Simulation summary

We ran r²SCAN on Cu3Zn3In in P-3m1, No. 164 and found that its magnetic moment per atom is 0.00 μB/atom.
When Bi2CdO6 in Pnnm, No. 58 is calculated with r²SCAN, the magnetic moment per atom is 0.00 μB/atom.
We ran r²SCAN on La3Au5Si2 in P21/c and found that its magnetic moment per atom is 0.00 μB/atom.
When CsVF3 in P6_3/mmc, No. 194 is calculated with r²SCAN, the magnetic moment per atom is 0.00 μB/atom.
When c-BN is calculated with r²SCAN, the magnetic moment per atom is 0.00 μB/atom.
When TcMn2C in P6_3/mmc, No. 194 is calculated with r²SCAN, the magnetic moment per atom is 0.00 μB/atom.
When GdLuY2RuBr5 in P1, No. 1 is calculated with r²SCAN (remark: the magnetic order is undecided), the magnetic moment per atom is 0.00 μB/atom.
We ran r²SCAN on AuGeNbO5 in P3, No. 143 and found that its magnetic moment per atom is 0.00 μB/atom.
We ran r2SCAN+D4 on Sb2As2Te3 in R-3m, No. 166 and found that its magnetic moment per atom is 0.00 μB/atom.
When BaCuGaP2 in P2_1/c, No. 14 is calculated with r²SCAN, the magnetic moment per atom is 0.00 μB/atom.
When LaAu3C3 in C2/m is calculated with r²SCAN, the magnetic moment per atom is 0.00 μB/atom.
When Fe6PdCuAl8 in P4/mmm, No. 123 is calculated with r²SCAN (remark: the magnetic order is undecided), the magnetic moment per atom is 0.30 μB/atom.